With DFT-r2SCAN, we obtain for CuSc3O6 (Ia-3) a net magnetization of 0.00 μB per atom.
With r2SCAN+rVV10, we obtain for Ba3Ni2Ge2S3 (I4/mmm) a net magnetization of 0.00 μB per atom.
Calculations on PaVO5 (Pnma) with DFT-r2SCAN yield a net magnetization of 0.00 μB per atom.
Calculations on NaLiSc2Te4 (R3m) with r2SCAN+rVV10 yield a net magnetization of 0.00 μB per atom.
Calculations on Al3VO6 (C2/m) with r2SCAN+U yield a net magnetization of 0.00 μB per atom.
With r2SCAN+rVV10, we obtain for Sn2O2I (I4/mmm) a net magnetization of 0.00 μB per atom.
With DFT-r2SCAN, we obtain for Y4Mg3Si2 (Amm2) a net magnetization of 0.00 μB per atom.
With r2SCAN+rVV10, we obtain for La5Os2Si2Sb2O3Br (P4mm) a net magnetization of 0.00 μB per atom.